DFT results

Ti4W5 (P-3m1) (-2% biaxial strain in the (10-10) plane) was studied in r2SCAN, where its DOS near E_F (about ±0.2 eV) equals 1.135 states/eV per atom, its E_strained − E_unstrained equals 12.96 meV/atom and its mean in-plane stress (negative in compression) equals -6.521 GPa. cubic BeFe2Si (#225) was studied in HSE06, where its magnetization M equals 0.34 Bohr magnetons per atom. orthorhombic Rb2PbSb2 (#72) was studied in LDA, where its cell volume per atom equals 41.4 A^3/atom. tetragonal In4AlP3As2 (#119) was studied in MACE-MPA-0 (machine-learned potential), where its lowest zone-center optical phonon frequency (negative if imaginary) equals 52.03 cm-1. Within TASK, Rb2Ga2As2O (C2/m) (remark: doubtful) is found to have a directional harmonic mean hole mass ⟨1/m_h*⟩⁻¹ of 0.481 mₑ. Within HLE17, an atomically thin sheet of NbSe2Cl2 (+2% in-plane uniaxial strain perpendicular to the shortest lattice vector, other dimensions fixed) is found to have an EA of 5.50 eV. Within PBEsol, orthorhombic CsMg2Cd2As3 (#47) is found to have a longitudinal wave speed c_L in a polycrystal of 3.337 km/s, a transverse acoustic velocity v_T in polycrystalline form of 1.947 km/s and a Debye characteristic temperature from elastic data of 215.6 K. Within SevenNet-l3i5 (machine-learned potential), orthorhombic Sr3PbH2 (#63) (remark: doubtful: it relaxed to a cell whose proportions differ from the given one's by over 8%) is found to have a formation energy per atom of -0.57 eV per atom. Within PET-OMat-S (machine-learned potential), cubic HfSi3C4 (#215) (50% unlike-species pairs, Imm2 ordering) is found to have a bulk elastic modulus of 184 GPa. Within SevenNet-l3i5 (machine-learned potential), trigonal RuRh2Al3 (#164) is found to have a cell volume per atom of 13.5 A^3/atom. Within PBEsol, tetragonal MnGe2SeTe2 (#139) (remark: not the ground state) is found to have a magnetization M of 0.83 Bohr magnetons per atom. CO2-III (Cmce) (-2.4% uniaxial strain along [100]) was studied in r2SCAN+D3(BJ), where its average electron effective mass equals 0.71 mₑ. Within PET-OMat-S (machine-learned potential), BaPtIrSi2 (I-4m2) is found to have a cell volume per atom of 21.3 A^3/atom. Within MS0, rhombohedral Ca2AuO2Cl (#166) (-1% (0001) biaxial strain) is found to have an E_strained − E_unstrained of 1.763 meV/atom and a mean in-plane stress (negative in compression) of -1.312 GPa. tetragonal ScTiCo2 (#123) was studied in PBEsol, where its calculated band gap equals 0.00 eV. tetragonal K2MnCl4Br2 (#139) was studied in MACE-MPA-0 (machine-learned potential), where its cell volume per atom equals 29.1 A^3/atom.